Calculated properties

Within RPBE//rev-vdW-DF2, the reaction CuH* + H* → Cu* + H2* on Al/Cu-terminated η2-CuAl(001) (axes b < c < a) (remark: this method puts whole depositions too far uphill) is found to have a reaction energy for separately adsorbed reactants and products of 0.79 eV.
the reaction C2* → 2 C* on Ir(100) was studied in r²SCAN+rVV10//rev-vdW-DF2 (remark: not checked against measurements), where its reaction energy for separately adsorbed reactants and products equals -1.40 eV.
Within r²SCAN on r²SCAN+rVV10 geometries, the reaction Si-O + H2S → Si-SH + H-O of one molecule with one Si-O bond in porous low-k organosilicate glass (SiCOH) with two methyl groups per three Si atoms (simulated as Si₂₇C₁₈O₄₅H₅₄) (at one 1.63 Å bond picked as typical, with the attacked Si bonded to 3 O and 1 C, and the leaving O to 2 Si at an angle of 143° to the bond) (remark: the same calculation in r2SCAN+rVV10 missed its lab check on reaction energies; the glass is a bond-switching model) is found to have a reaction energy relative to the gas-phase molecule and the pristine glass (negative = exothermic) of 0.96 eV.
detachment of the acac ligand from AlH(acac)* on Ni₂Al₃(101̄1) (Al-terminated) (acac: acetylacetonate) was studied in optB88-vdW//rev-vdW-DF2 (remark: this method puts whole depositions too far uphill), where its reaction energy for separately adsorbed reactants and products equals 0.21 eV.